DFT results

PBEsol predicts that trigonal TiMnSb<sub>2</sub> (P-3m1) (120° spiral spin structure) has an average nearest-neighbor distance of 2.689 Å.
r²SCAN+D3(BJ) gives monoclinic ScSbSe<sub>3</sub> (P2<sub>1</sub>/m) ((001)-plane biaxial strain: +1.6%) a m<sub>e</sub>* of 0.71 m₀.
PBEsol predicts that mu-Co<sub>7</sub>Nb<sub>6</sub> (R-3m) has a cell volume per atom of 13.2 Å3/atom.
TASK gives trigonal Al<sub>2</sub>In<sub>4</sub>NAs<sub>5</sub> (P3m1) (remark: doubtful: so small a gap may close between the k-points) a strong-absorption edge at α = 10 × 10⁴ cm⁻¹ of 2.680 eV, a reflectance R at λ = 589 nm of 25.99 %, a n(589 nm) of 3.055, an optical extinction coefficient at a wavelength of 589 nm of 0.257, a n(193 nm) of 1.907 and an optical extinction coefficient at a wavelength of 193 nm of 2.371.